DFT results

Crystal  Space group  System  Method  Calculated band gap [eV]
SrYSe2F  P4/nmm  (100) slab, d_slab = 8.1 Å  HSE  1.6